When Zr2TaTe6 (C2/m) is calculated with r2SCAN+rVV10, the Im ε_inter at ħω = 3 eV is 6.1 and the Im ε_inter at ħω = 5 eV is 11.
When Pd8ZnSb2 (C2/m) is calculated with DFT-r2SCAN, the Im ε_inter at ħω = 3 eV is 9.5 and the Im ε_inter at ħω = 5 eV is 5.9.
We ran DFT-r2SCAN on MgIrSb (Pnma) and found that its Im ε_inter at ħω = 0.5 eV is 60, its Im ε_inter at ħω = 0.75 eV is 46, its Im ε_inter at ħω = 1 eV is 25, its Im ε_inter at ħω = 1.25 eV is 18, its Im ε_inter at ħω = 1.5 eV is 18 and its Im ε_inter at ħω = 2 eV is 11.
When Zr4CO (Pnc2) is calculated with DFT-r2SCAN, the Im ε_inter at ħω = 0.5 eV is 57, the Im ε_inter at ħω = 0.75 eV is 42, the Im ε_inter at ħω = 1 eV is 29, the Im ε_inter at ħω = 1.25 eV is 24, the Im ε_inter at ħω = 1.5 eV is 19 and the Im ε_inter at ħω = 2 eV is 15.
We ran DFT-r2SCAN on Sc3HfCu2 (P4mm) and found that its Im ε_inter at ħω = 0.5 eV is 68, its Im ε_inter at ħω = 0.75 eV is 46, its Im ε_inter at ħω = 1 eV is 37, its Im ε_inter at ħω = 1.25 eV is 23, its Im ε_inter at ħω = 1.5 eV is 17 and its Im ε_inter at ħω = 2 eV is 16.
When Ca2LaPt2 (P21/m) is calculated with DFT-r2SCAN, the Im ε_inter at ħω = 3 eV is 8.5 and the Im ε_inter at ħω = 5 eV is 6.4.
We ran DFT-r2SCAN on Ba2Ni2Ag (Immm) and found that its Im ε_inter at ħω = 0.5 eV is 33, its Im ε_inter at ħω = 0.75 eV is 29, its Im ε_inter at ħω = 1 eV is 24, its Im ε_inter at ħω = 1.25 eV is 22, its Im ε_inter at ħω = 1.5 eV is 18 and its Im ε_inter at ħω = 2 eV is 16.
When Pt5Be4Zn (P4/mmm) is calculated with DFT-r2SCAN, the Im ε_inter at ħω = 0.5 eV is 21, the Im ε_inter at ħω = 0.75 eV is 18, the Im ε_inter at ħω = 1 eV is 23, the Im ε_inter at ħω = 1.25 eV is 22, the Im ε_inter at ħω = 1.5 eV is 21 and the Im ε_inter at ħω = 2 eV is 16.
We ran DFT-r2SCAN on Ca2Pt2InGe3 (Cm) and found that its Im ε_inter at ħω = 0.5 eV is 47, its Im ε_inter at ħω = 0.75 eV is 37, its Im ε_inter at ħω = 1 eV is 26, its Im ε_inter at ħω = 1.25 eV is 17, its Im ε_inter at ħω = 1.5 eV is 15 and its Im ε_inter at ħω = 2 eV is 14.
When Ta2NbCr (P4/mmm) is calculated with DFT-r2SCAN, the Im ε_inter at ħω = 0.5 eV is 60, the Im ε_inter at ħω = 0.75 eV is 41, the Im ε_inter at ħω = 1 eV is 34, the Im ε_inter at ħω = 1.25 eV is 26, the Im ε_inter at ħω = 1.5 eV is 22 and the Im ε_inter at ħω = 2 eV is 19.
When Ti5NbZn2 (I4/mmm) is calculated with DFT-r2SCAN, the Im ε_inter at ħω = 0.5 eV is 65, the Im ε_inter at ħω = 0.75 eV is 51, the Im ε_inter at ħω = 1 eV is 35, the Im ε_inter at ħω = 1.25 eV is 25, the Im ε_inter at ħω = 1.5 eV is 23 and the Im ε_inter at ħω = 2 eV is 22.
When SrAl12 (I4/mmm) is calculated with DFT-r2SCAN, the Im ε_inter at ħω = 0.5 eV is 187, the Im ε_inter at ħω = 0.75 eV is 118, the Im ε_inter at ħω = 1 eV is 84, the Im ε_inter at ħω = 1.25 eV is 75, the Im ε_inter at ħω = 1.5 eV is 53 and the Im ε_inter at ħω = 2 eV is 29.
When ZrTiGa (P4/nmm) is calculated with DFT-r2SCAN, the Im ε_inter at ħω = 0.5 eV is 25, the Im ε_inter at ħω = 0.75 eV is 21, the Im ε_inter at ħω = 1 eV is 31, the Im ε_inter at ħω = 1.25 eV is 29, the Im ε_inter at ħω = 1.5 eV is 24 and the Im ε_inter at ħω = 2 eV is 16.
When LaPtAs (I41md) is calculated with DFT-r2SCAN, the Im ε_inter at ħω = 3 eV is 13 and the Im ε_inter at ħω = 5 eV is 9.0.
When Sr3Mg2Ga4 (C2/m) is calculated with DFT-r2SCAN, the Im ε_inter at ħω = 0.5 eV is 39, the Im ε_inter at ħω = 0.75 eV is 27, the Im ε_inter at ħω = 1 eV is 26, the Im ε_inter at ħω = 1.25 eV is 20, the Im ε_inter at ħω = 1.5 eV is 18 and the Im ε_inter at ħω = 2 eV is 21.
We ran DFT-r2SCAN on Y8PdGa2 (C2/m) and found that its Im ε_inter at ħω = 3 eV is 11 and its Im ε_inter at ħω = 5 eV is 5.3.
We ran DFT-r2SCAN on Li4AmAs2 (R-3m) and found that its Im ε_inter at ħω = 0.5 eV is 12, its Im ε_inter at ħω = 0.75 eV is 9.0, its Im ε_inter at ħω = 1 eV is 4.7, its Im ε_inter at ħω = 1.25 eV is 3.8, its Im ε_inter at ħω = 1.5 eV is 2.7 and its Im ε_inter at ħω = 2 eV is 2.0.
We ran DFT-r2SCAN on ZrAuGe2 (P4/nmm) and found that its Im ε_inter at ħω = 3 eV is 17 and its Im ε_inter at ħω = 5 eV is 9.2.
We ran DFT-r2SCAN on BaAu4 (I4/mmm) and found that its Im ε_inter at ħω = 3 eV is 11 and its Im ε_inter at ħω = 5 eV is 5.4.
We ran DFT-r2SCAN on NaClF5 (Cmcm) and found that its Im ε_inter at ħω = 0.5 eV is 0.00, its Im ε_inter at ħω = 0.75 eV is 0.00, its Im ε_inter at ħω = 1 eV is 0.00, its Im ε_inter at ħω = 1.25 eV is 0.00, its Im ε_inter at ħω = 1.5 eV is 0.00 and its Im ε_inter at ħω = 2 eV is 0.03.
When Sr3Ni2 (Cmmm) is calculated with DFT-r2SCAN, the Im ε_inter at ħω = 3 eV is 6.6 and the Im ε_inter at ħω = 5 eV is 1.9.
We ran DFT-r2SCAN on MgNi10P3 (Fm-3m) and found that its Im ε_inter at ħω = 0.5 eV is 48, its Im ε_inter at ħω = 0.75 eV is 50, its Im ε_inter at ħω = 1 eV is 45, its Im ε_inter at ħω = 1.25 eV is 39, its Im ε_inter at ħω = 1.5 eV is 29 and its Im ε_inter at ħω = 2 eV is 16.
We ran DFT-r2SCAN on Mg4TaRh5 (P4/mmm) and found that its Im ε_inter at ħω = 0.5 eV is 97, its Im ε_inter at ħω = 0.75 eV is 53, its Im ε_inter at ħω = 1 eV is 31, its Im ε_inter at ħω = 1.25 eV is 28, its Im ε_inter at ħω = 1.5 eV is 21 and its Im ε_inter at ħω = 2 eV is 15.
We ran DFT-r2SCAN on Ti2BC (Cmcm) and found that its Im ε_inter at ħω = 3 eV is 15 and its Im ε_inter at ħω = 5 eV is 9.5.
When BaAuBi (P63/mmc) is calculated with r2SCAN+rVV10, the Im ε_inter at ħω = 0.5 eV is 9.5, the Im ε_inter at ħω = 0.75 eV is 10, the Im ε_inter at ħω = 1 eV is 10, the Im ε_inter at ħω = 1.25 eV is 8.6, the Im ε_inter at ħω = 1.5 eV is 9.9 and the Im ε_inter at ħω = 2 eV is 26.
We ran DFT-r2SCAN on Sc2Zr5Al (Amm2) and found that its Im ε_inter at ħω = 0.5 eV is 90, its Im ε_inter at ħω = 0.75 eV is 64, its Im ε_inter at ħω = 1 eV is 49, its Im ε_inter at ħω = 1.25 eV is 40, its Im ε_inter at ħω = 1.5 eV is 30 and its Im ε_inter at ħω = 2 eV is 22.
We ran DFT-r2SCAN on La2Ag5Zn5 (Pmmm) and found that its Im ε_inter at ħω = 3 eV is 7.5 and its Im ε_inter at ħω = 5 eV is 6.1.
We ran DFT-r2SCAN on V3As2 (P4/m) and found that its Im ε_inter at ħω = 3 eV is 14 and its Im ε_inter at ħω = 5 eV is 12.
When CrCuAu6 (P4/mmm) is calculated with DFT-r2SCAN, the Im ε_inter at ħω = 0.5 eV is 155, the Im ε_inter at ħω = 0.75 eV is 68, the Im ε_inter at ħω = 1 eV is 38, the Im ε_inter at ħω = 1.25 eV is 24, the Im ε_inter at ħω = 1.5 eV is 17 and the Im ε_inter at ħω = 2 eV is 9.6.
We ran DFT-r2SCAN on MgTaB4 (P6/mmm) and found that its Im ε_inter at ħω = 3 eV is 10 and its Im ε_inter at ħω = 5 eV is 9.5.
We ran DFT-r2SCAN on Ta3Pd2Pt2 (Cmmm) and found that its Im ε_inter at ħω = 3 eV is 15 and its Im ε_inter at ħω = 5 eV is 12.
When LaPd2P2 (P4/nmm) is calculated with DFT-r2SCAN, the Im ε_inter at ħω = 0.5 eV is 50, the Im ε_inter at ħω = 0.75 eV is 43, the Im ε_inter at ħω = 1 eV is 37, the Im ε_inter at ħω = 1.25 eV is 20, the Im ε_inter at ħω = 1.5 eV is 12 and the Im ε_inter at ħω = 2 eV is 11.